MoS2 with 4 layers stacked AbA, CaC, AcA, CaC from the bottom up, sites lettered from the bottom, anions in capitals by HSE06 on r2SCAN+rVV10 geometries (remark: not checked against measurements) → calculated energy gap 1.57 eV
Ir(acac)(CO)2 adsorbed on Ir(111) precovered with 5.6 NH per nm², 1.61 nm² cell, acac: acetylacetonate by rev-vdW-DF2 (remark: the layer rearranges into a higher form than its reference, and a lower one may exist; the layer has a lower arrangement that the search missed; the search may have missed a lower arrangement of the layer) → shortest bond from adsorbate Ir to surface Ir 2.62 Å, d(C_ads–Ir_surf), shortest 1.95 Å, r_max(C–C), adsorbate-internal bonds 1.50 Å, d_max(Ir-O) within the adsorbate 2.08 Å, d_max(C-O) within the adsorbate 1.29 Å, d_max(Ir-C) within the adsorbate 2.03 Å
the Rh2Si-terminated MnP-type RhSi(101) / 7.7 Cl atoms per nm² / Rh2Si-terminated MnP-type RhSi(101) junction, listed from the bottom up, close-packed rows parallel, the two leads twinned by PBEsol + Landauer transport (remark: the same calculation in r2SCAN missed its lab check on sharp joins of pure metals; an idealized interface; sensitive to the cell, as the crystal has few channels) → resistance-area product 12.8 fΩ m², ⟨R⟩, average electron reflection probability 69.5 %, areal Landauer conductance 0.05445 ×10¹⁵ S/m²
amorphous Al2O3 with 7.2 OH per nm², carrying the product of O-H* + WCl5 → O-WCl4* + HCl, reaction WCl4* + H2 → WHCl3* + HCl, 1.11 nm² cell by r2SCAN+rVV10 (remark: not checked against measurements; one patch of a glass that a learned potential made; the precursor's own reaction is doubtful; the slab has a lower form) → reaction barrier from the adsorbed state 1.02 eV, apparent activation energy relative to the separated reactants 1.00 eV, reaction energy from the separated reactants to the adsorbed products 0.53 eV, reaction energy including product desorption, relative to the separated reactants 1.02 eV, product desorption energy 0.49 eV
anatase TiO2:Ba (1 Ba replacing Ti, 1 O vacancy, 16-formula-unit cell), lowest arrangement found, stress-free, space group P1 by DD-PBE0 on r2SCAN+rVV10 geometries (remark: not checked against measurements; the anatase cell is partly reconstructed) → calculated energy gap 3.66 eV
a 5-layer stack of WS2 in AbA BcB AbA BcB CaC stacking, sites lettered from the bottom, anions in capitals by r2SCAN+rVV10 (remark: not checked against measurements) → energy of the conduction band bottom at 0.53 of the Γ-to-K line with the top-side vacuum level set to zero -4.134 eV, fraction of the CBM probability density in layer 1 from the bottom 11 %, fraction of the CBM probability density in layer 2 from the bottom 24 %, fraction of the CBM probability density in layer 3 from the bottom 40 %, fraction of the CBM probability density in layer 4 from the bottom 20 %, fraction of the CBM probability density in layer 5 from the bottom 5 %
ScAl7N8 (#8), Cl interstitial, an ordered alloy, with the pure elements as reservoirs by DFT-HSE06 (remark: a lower state may be missing; not converged with the cell's size; not checked against measurements) → ΔHf (EF = E_VBM + Eg/2) 5.65 eV, favoured charge state with the Fermi energy at the middle of the band gap 0.00 e, formation energy in the +1 charge state with the Fermi level at the valence band maximum 3.35 eV, formation energy in the 0 charge state with the Fermi level at the valence band maximum 5.65 eV, formation energy in the -1 charge state with the Fermi level at the valence band maximum 8.54 eV
gaseous Hf(EtCp)(NMe2)2⁻, singlet, anion of: bis(dimethylamido)(ethylcyclopentadienyl)hafnium by ωB97X-D3(BJ) (remark: more diffuse functions might bind the anion more) → Hf Hirshfeld charge 0.30 e, total Hirshfeld charge of the C2H5C5H4 fragment -0.57 e, stockholder (Hirshfeld) charge on each dimethylamido ligand -0.36 e
F adsorbed on fluorite-type PtAl2(110) (one atom per surface cell), 148 Å² surface cell by PBEsol with spin–orbit coupling + Boltzmann transport (remark: the same calculation in r2SCAN missed its lab check on pure metals) → non-specularity 1 − p of electron scattering (0 if specular) 0.434, dρ/d(1/t) per surface in the thick-film limit, averaged over transport directions 6.70 μΩ cm nm, surface-scattering contribution to the resistivity–thickness product per surface, thick-film limit, current along [1-10] 5.65 μΩ cm nm, surface-scattering contribution to the resistivity–thickness product per surface, thick-film limit, current along [001] 7.75 μΩ cm nm, diffuse scattering cross section per defect 13.5 Å², Δ(ρt) relative to the clean surface, per defect per nm² 2.08 μΩ cm nm
gas-phase electron-impact dissociative ionization PtH + e⁻ → H⁺ + Pt + 2e⁻ by ωB97M-V//ωB97X-D3(BJ) (remark: not checked against measurements; a ground state's spin is unsure) → 0 K thermochemical limit for the reaction 16.88 eV
wolfram (#229), suspended (110)-oriented film, 1.35 nm in thickness,, 6 atomic layers, 300 K, current along [1-1-1] by DFT-r2SCAN (remark: not checked against measurements) → width-normalized ballistic conductance at ΔEF = -0.2 eV 18.7 G₀/nm, width-normalized ballistic conductance at ΔEF = -0.1 eV 18.4 G₀/nm, width-normalized ballistic conductance at ΔEF = +0.1 eV 19.5 G₀/nm, width-normalized ballistic conductance at ΔEF = +0.2 eV 21.3 G₀/nm
bare Ru(0001) slab, Sn atom (in C6H18N3Sn; bonded to 3 N, and to Ru of the surface) of reacted Sn(NMe2)4 (split into C6H18N3Sn (on Ru) and C2H6N (on Ru)), coverage 0.99 per nm² by r2SCAN on r2SCAN+rVV10 geometries (remark: other products may be lower) → Bader charge on Sn in the ground state 1.44 e, Bader charge on core-ionised Sn, counting the hole's positive charge 1.50 e, screening electrons gained by the adsorbate with the core hole (Bader count, which overstates charge transfer) 0.87